When the Σ17 (223)[1-10] symmetric tilt grain boundary in bcc Ta is calculated with r2SCAN (remark: may depend on the cell's size), the shortest Ta–Ta interatomic distance is 2.56 Å.